Simulation summary

DFT-r2SCAN predicts that ZrGeO4 (I41/a) (+4.5% shear strain between [100] and [001]) has an energy relative to the unstrained cell of 5.316 meV/atom and a shear stress of 3.573 GPa. PBEsol+SOC predicts that Cl6Ni2Pb (P-31m) has a net magnetic moment of 0.44 μB/atom. DFT-PBEsol predicts that SrCaSnP2 (Cmc21) has a volume of 26.0 Å³/atom. PBEsol+DMFT predicts that C3Nb2 (Cmcm) has a computed band gap of 0.00 eV. DFT-r2SCAN gives VPd3 (Pm-3m) (+1% biaxial strain in the (001) plane) a computed band gap of 0.00 eV. PET-OMat-S (machine-learned potential) gives AsBIn3P3 (Amm2) a lowest optical phonon at the zone centre (negative if imaginary) of -26.71 cm⁻¹. HSEsol predicts that N3Na (R-3m) has a mean electron effective mass of 1.35 m_e. PET-OMat-S (machine-learned potential) gives CePtZn2 (Cmcm) a volume of 19.2 Å³/atom. DFT-r2SCAN predicts that Bi2CsNbSe6 (C2/m) (remark: doubtful) has a mean electron effective mass of 1.04 m_e. DFT-r2SCAN gives Co3Fe3Pt4 (P3m1) a volume of 13.3 Å³/atom. DFT-r2SCAN gives Si4TiZr (P-1) (+3% [100]/[010] shear strain) a mean distance to the nearest neighbour of 2.505 Å, a shortest distance from Si to its first shell of neighbours of 2.375 Å and a longest distance from Si to its first shell of neighbours of 2.938 Å. PBEsol+SOC gives CCoY (P42/mmc) a computed band gap of 0.00 eV. Measurements on it find a band gap of 0 eV (a metal, no gap). DFT-PBEsol gives C2Ge3Pb (P3m1) (-2.25% equibiaxial strain in (11-20)) a density of states within about 0.2 eV of the Fermi level of 0.150 states/eV per atom, an energy relative to the unstrained cell of 10.39 meV/atom and a mean in-plane stress, positive in tension of -4.295 GPa. DFT-PBEsol gives CoW (Pmma) a transverse speed of sound in a polycrystal of 2.623 km/s and an elastic Debye temperature of 376.0 K. optPBE-vdW predicts that Sn3Te2Se (R32) has a volume of 31.9 Å³/atom. PBEsol+SOC gives FePt4AgGa2 (P4/mmm) (remark: not the ground state) a density of states within about 0.2 eV of the Fermi level of 0.679 states/eV per atom, a largest spin moment on one atom of 2.956 μB and a largest orbital moment on one atom, in size of 0.085 μB.